Computed values

When LuTiAl6 (P4/mmm, tetragonal) is calculated with AM05, the volume per atom is 17 A^3/atom. When LaCu4In (F-43m, cubic) (-2% biaxial strain in the (001) plane) is calculated with DFT-r2SCAN, the crystallographic density D_x is 8.592 g/cm3, the nearest-neighbor distance averaged over all atoms is 2.661 Å, the minimum distance from La to its nearest neighbors is 3.021 Å, the distance from lanthanum to the furthest atom in its first coordination sphere is 3.172 Å and the strain along the (001) plane normal is 2.458 %.